r2SCAN+SOC gives BaNb7O9 [P4/mmm] a density of states within about 0.4 eV of the Fermi energy of 0.234 states/eV per atom. HSE06+D3(BJ) predicts that W4Te7S [Pm] has a density of states within about 0.4 eV of the Fermi energy of 0.163 states/eV per atom and a mixing enthalpy with respect to Pmn21 WTe2 and Pmn21 WS2 of 37.32 meV atom⁻¹. r²SCAN gives La on the Y site in CaYSn2 [P4/mmm] (10% La substitution) a density of states within about 0.4 eV of the Fermi energy of 0.570 states/eV per atom. GGA-PBEsol gives Pt on the Ir site in LaHf2Ir2 [I4/mmm] (25% Pt substitution) a density of states within about 0.4 eV of the Fermi energy of 0.745 states/eV per atom. GGA-PBEsol gives a neutral Pd-on-Au antisite in Mg2PdAu4Zn [P4/mmm] (calculated in a cell of 32 atoms) a density of states within about 0.4 eV of the Fermi energy of 0.313 states/eV per atom. GGA-PBEsol predicts that FeCo2Pt3Ni2 [P4mm] has a density of states within about 0.4 eV of the Fermi energy of 1.278 states/eV per atom, a spin polarization near E_F of -42.55 % and a max. atomic spin moment m_s of 2.743 μ_B. GGA-PBEsol predicts that Ru6Ta3Mo3Ni4 [Fmm2] has a density of states within about 0.4 eV of the Fermi energy of 0.925 states/eV per atom and a mixing enthalpy with respect to P4mm Ru3Mo3Ni2 and P4mm Ru3Ta3Ni2 of -24.86 meV atom⁻¹. r²SCAN predicts that Sc4B7C [Cmmm] (dopants close together) has a density of states within about 0.4 eV of the Fermi energy of 0.258 states/eV per atom. HSE predicts that a neutral Bi-on-Fe antisite in Ba3Fe2BiO9 [P-3m1] (30-atom cell) has a density of states within about 0.4 eV of the Fermi energy of 0.054 states/eV per atom, a spin polarization near E_F of -3.48 %, a cell spin magnetic moment of 13.24 μ_B and a max. atomic spin moment m_s of 4.103 μ_B. MVS predicts that Si on the Ge site in Pd7InGe2 [Fmmm] (sublattice concentration 1/6) has a density of states within about 0.4 eV of the Fermi energy of 0.295 states/eV per atom. WC gives PtSTe [P21/m] a density of states within about 0.4 eV of the Fermi energy of 0.344 states/eV per atom. r2SCAN+SOC gives a neutral Pt-on-Te antisite (site 2 of 2) in Pt2Se3Te [P3m1] (calculated in a cell of 36 atoms) (remark: doubtful: the average over energy may be far from the value at the Fermi level itself, and can even change the other way) a density of states within about 0.4 eV of the Fermi energy of 0.249 states/eV per atom. rev-vdW-DF2 predicts that a neutral Au monovacancy (site 4 of 4) in Pd2Au8Al [P-1] (calculated in a cell of 33 atoms) has a density of states within about 0.4 eV of the Fermi energy of 0.377 states/eV per atom. rMS-RPBEl gives the neutral H interstitial in BaCuSi [P4/nmm] (calculated in a cell of 24 atoms) a density of states within about 0.4 eV of the Fermi energy of 0.512 states/eV per atom. r²SCAN predicts that UFe2P2 [I4/mmm] (remark: doubtful) has a density of states within about 0.4 eV of the Fermi energy of 0.668 states/eV per atom, a spin polarization near E_F of -42.35 % and a max. atomic spin moment m_s of 2.144 μ_B. GGA-PBEsol gives Nb6SeS [Pm-3] a density of states within about 0.4 eV of the Fermi energy of 0.554 states/eV per atom and a mixing enthalpy with respect to Pm-3n Nb3S and Pm-3n Nb3Se of 6.739 meV atom⁻¹.